DFT results

Q: What does GGA-PBEsol give for Se on S's site next to interstitial H in 2H-MoS2 in P63/mmc (2H polytype, at the measured lattice, charge +1, C3v symmetry)?
A: The H–S bond length at the defect is 1.388 Å.